Simulation summary

formula & space group & system & theory & result \\
\hline
Co$_{5}$Fe$_{2}$Ir & I4/mmm & - & r²SCAN & volume-specific absorption cross-section σ$_{abs}$/V of a small sphere in H₂O (400–700 nm) 13 μm²/μm³; volume-specific absorption cross-section σ$_{abs}$/V of a small sphere in H₂O (700–1350 nm) 4.4 μm²/μm³ \\
La2Pt4Ga3As & P-4m2 & - & r²SCAN & CIELAB lightness L* 77; CIELAB a* -4; b* coordinate in CIELAB colour space 9; C* value in CIELAB color space 9 \\
CeEuOS2 & P4/nmm & - & r²SCAN & Ce local moment 0.49 Bohr magnetons; Eu local moment 6.51 Bohr magnetons; O local moment -0.04 Bohr magnetons \\
Na2ReF7 & C2/c & - & r²SCAN & modulus of the Re atomic spin moment with SO coupling 0.96 Bohr magnetons \\
CsLuZnS3 & Cmcm & - & r2SCAN+rVV10 & m*$_{h}$,a 0.34 m0; m*$_{h}$,∥c 2.0 m0; m*$_{h}$,b 7.5 m0 \\
Ag$_{2}$CrF$_{7}$Mg weberite & - & - & r2SCAN+U shifted to the HSE06 gap & a-axis refractive index at 589 nm 1.60; refractive index n$_{b}$ at 589 nm 1.60; index of refraction along c at a wavelength of 589 nm 1.61 \\
O$_{12}$Sr$_{4}$Ti$_{3}$Zr & Pmmm & - & r²SCAN & mean atomic volume 12.5 Å³ per atom \\
Ca6Ag3Ge5 & Cm & - & r²SCAN & ΔE$_{f}$ -0.61 eV/atom \\
CaYNb2O7 & Imma & - & r²SCAN & Nb–O nearest-neighbor distance 1.98 angstrom; Y–O nearest-neighbor distance 2.23 angstrom; Ca–O nearest-neighbor distance 2.26 angstrom \\
Li$_{10}$SSe$_{4}$ & R$\bar{3}$m & - & r²SCAN & average Bader charge of Li 0.88 e; average Bader charge of Se -1.75 e; average Bader charge of S -1.77 e \\
BiSeSn & P3m1 & - & r2SCAN+rVV10 & Sn–Se nearest-neighbor distance 2.84 angstrom; NN Bi–Bi separation 3.03 angstrom \\
ZnGa3Al12 & P4/mmm & - & r²SCAN & worst-axis resistivity scaling figure of merit ρ$_{0}$ × λ 6.63 ×10⁻¹⁶ Ω m² \\
Ta3W2Mo3 & Pmmm & - & r²SCAN & volume-specific absorption cross-section σ$_{abs}$/V of a small sphere in H₂O (400–700 nm) 12 μm²/μm³; volume-specific absorption cross-section σ$_{abs}$/V of a small sphere in H₂O (700–1350 nm) 4.1 μm²/μm³ \\
AlRu$_{5}$Si$_{2}$Zr$_{2}$ & P4/mbm & - & r²SCAN & 3p orbital population per Si atom (occupied states) 2.6; centroid of the occupied Si 3p PDOS (E$_{F}$ = 0) -4.48 eV \\
AuBaGa$_{2}$ & Cmcm & - & r²SCAN & worst-axis resistivity scaling figure of merit ρ$_{0}$ × λ 26.6 ×10⁻¹⁶ Ω m² \\
Al$_{4}$LaRhSi$_{2}$ & P4/mmm & - & r²SCAN & Fermi-level DOS projected onto La 5d orbitals (per eV per La atom) 0.37; Fermi-level DOS projected onto La 4f orbitals (per eV per La atom) 0.19; Fermi-level DOS projected onto Rh 4d orbitals (per eV per Rh atom) 0.079; Fermi-level DOS projected onto Al 3p orbitals (per eV per Al atom) 0.23; Fermi-level DOS projected onto Si 3p orbitals (per eV per Si atom) 0.20 \\
Co$_{2}$FeHf & R$\bar{3}$m & - & r²SCAN & V$_{zz}$(Co) 5.15 ×10²¹ V/m²; EFG asymmetry (Co) 0.66; Co quadrupolar coupling constant C$_{Q}$ (absolute value) 52.3 MHz; highest nuclear quadrupole resonance frequency of cobalt 10.7 MHz \\
Ba$_{3}$Pd$_{2}$Sb$_{3}$ & Cmcm & - & r2SCAN+rVV10 & Im ε$_{inter}$ at ħω = 3 eV 11; Im ε$_{inter}$ at ħω = 5 eV 6.4 \\
Ba$_{2}$CuGa$_{3}$Sn$_{4}$ & P$\bar{4}$m2 & tin-119 Mössbauer spectra & r²SCAN & site-averaged isomer shift δ$_{IS}$ (CaSnO$_{3}$ or SnO$_{2}$ reference) 2.15 mm/s \\
Ag$_{5}$GaZn & P4/mmm & - & r²SCAN & Ag–Zn nearest-neighbor distance 2.61 angstrom; NN Ag–Ag separation 2.85 angstrom; Ag–Ga nearest-neighbor distance 2.85 angstrom \\
CsK2IrO2 & Pnnm & - & r2SCAN+rVV10 shifted to the HSE06 gap & long-wavelength refractive index 2.01; optical dielectric constant 4.04; refractive index at 589 nm 2.13; birefringence Δn at long wavelengths 0.032; refractive-index anisotropy at 589 nm 0.066; energy at which direct absorption first reaches 1 per micrometre 2.58 eV \\
RbPtP & P-6m2 & - & r2SCAN+rVV10 & wavelength of the dip in R(λ) 400 nm; reflectivity at the dip 21 % \\
C$_{28}$H$_{26}$FeN$_{4}$O$_{18}$ & P$\bar{1}$ & - & r2SCAN+rVV10 & Fermi-level DOS projected onto N 2p orbitals (per eV per N atom) 0.22; Fermi-level DOS projected onto H 1s orbitals (per eV per H atom) 0.001; Fermi-level DOS projected onto Fe 3d orbitals (per eV per Fe atom) 4.76; Fermi-level DOS projected onto C 2p orbitals (per eV per C atom) 0.094; Fermi-level DOS projected onto O 2p orbitals (per eV per O atom) 0.021 \\
AuCl$_{6}$InK$_{2}$ & P1 & - & r2SCAN+rVV10 shifted to the HSE06 gap & refractive index n for 589 nm light polarised at 63° to the c axis 1.77; refractive index n for 589 nm light polarised at 31° to the c axis 1.79; n(589 nm) at 21° from the a axis 1.88 \\